First-principles data

Crystal, Space group, System, Theory, Remark, "Equilibrium Ea for V-vacancy-assisted diffusion from the ground-state site, V-rich [eV]", "Activation energy for V-vacancy-mediated diffusion at equilibrium under N-rich conditions, referenced to the most stable site [eV]"
V2N (vanadium nitride), P-31m, "solute Zn atoms, rich limits from the elemental reference phases or the onset of spontaneous vacancy formation, neglecting secondary compound phases", optB86b-vdW on r²SCAN geometries, the same calculation in r2SCAN missed its lab check; this route is in doubt, 5.32, 3.67
VN (vanadium nitride), P-6m2, "solute Ca atoms, rich limits from the elemental reference phases or the onset of spontaneous vacancy formation, neglecting secondary compound phases", RPBE on r²SCAN geometries, the same calculation in r2SCAN missed its lab check; a structure wasn't relaxed in its final electronic state; this route is in doubt, 5.70, 3.75